DFT results

Calculations on Sn2Ge5Si (P3m1) (-1.5% uniaxial strain along [0001]) with GFN1-xTB (tight binding) yield a lowest q = 0 optical phonon frequency ν_opt (minus sign if imaginary) of 27.10 cm^-1.

With ωB97X, we obtain for GaAl3N3P (No. 38) (under an applied pressure of 10 GPa) a V/N of 12.1 Å³ per atom.

With LDA, we obtain for InGa2N2As (No. 44) (-0.75% (001) biaxial strain) a density of states N(E) averaged over approximately EF ± 0.2 eV of 0.171 states/eV per atom, an elastic strain energy of 0.820 meV/atom and a mean biaxial stress (tension positive) of -1.104 GPa.

Calculations on Y2ZrN3 (P-3m1) (at 12 GPa) with r2SCAN yield a density of states N(E) averaged over approximately EF ± 0.2 eV of 0.174 states/eV per atom.

With PET-OMat-S (machine-learned potential), we obtain for In2AlBAs4 (No. 38) a V/N of 23.7 Å³ per atom.

Calculations on Pb6SiO8 (No. 216) with PBEsol yield a mean high-frequency relative permittivity of 5.306, an absorption edge at α = 10 μm⁻¹ of 2.975 eV, a reflectance (589 nm) of 20.46 %, a n(589 nm) of 2.652, an optical constant k at λ = 589 nm of 0.000 and a n(193 nm) of 1.545.

Calculations on ordered Mg0.25Zn0.75Te (No. 215) with PBEsol yield a static dielectric constant of 10.6.

With r2SCAN+SOC, we obtain for A15 Ta3Sn (-1.2% (001) biaxial strain) a density of states N(E) averaged over approximately EF ± 0.2 eV of 1.078 states/eV per atom, an elastic strain energy of 5.040 meV/atom and a mean biaxial stress (tension positive) of -4.042 GPa.

Calculations on CsTcF6 (Fm-3m) with AM05 (remark: without LO-TO splitting) yield a maximum zone-center phonon frequency (no LO-TO splitting) of 652 cm^-1.

Calculations on PSI (No. 12) with r2SCAN+D3(BJ) (remark: without LO-TO splitting) yield a maximum zone-center phonon frequency (no LO-TO splitting) of 487 cm^-1.

Measurements on HgI2 (red, P42/nmc) at ambient pressure find a highest zone-centre phonon of 144 cm⁻¹ (single crystal, B1g mode; some weaker modes not observed, Raman). Calculations on mercuric iodide (No. 36) (under an applied pressure of 1 GPa) with HSE06+D3 (remark: without LO-TO splitting) yield a maximum zone-center phonon frequency (no LO-TO splitting) of 202 cm^-1.

Calculations on CaZrHf2O7 (No. 5) (+2% (001) biaxial strain) with HSE06 yield a strain perpendicular to the (001) plane of -1.944 %.

Calculations on ZnGa2S2Te2 (No. 5) with rVV10 (remark: doubtful: it includes the strain energy of another functional's geometry) yield a heat of formation of -0.55 eV atom⁻¹.

Calculations on antimony sulfochloride (No. 156) with rVV10 yield a computed VBM–CBM gap of 1.13 eV.

Calculations on Si3CO8 (No. 1) with PBEsol yield a density of 2.206 g/cm^3, an average nearest-neighbor distance of 1.524 Å, a unit-cell edge length a of 4.650 Å, a b-axis length of 6.593 Å, a cell length c of 6.599 Å and an average distance between Si and its 4 nearest neighbours of 1.631 Å.

With PBEsol, we obtain for FeCo3Cu2 (No. 10) a density of 9.178 g/cm^3, an average nearest-neighbor distance of 2.448 Å, a unit-cell edge length a of 4.358 Å, a b-axis length of 2.455 Å, a cell length c of 6.087 Å and a conventional-cell β of 91.37 deg.